Simulation summary

2H-aluminium phosphide, (11-20) slab, 5.8 Å thick / WC / calculated band-gap energy 1.25 eV [measured: bulk AlP (phase not stated): band gap = 2.5 eV (rounded value)]
chromium(III) oxychloride in Pmmn, free-standing 2D crystal, layer number N = 1 / LDA+U / calculated band-gap energy 1.24 eV [measured: bulk CrOCl (Pmmn): band gap = 2.8 eV (bulk)]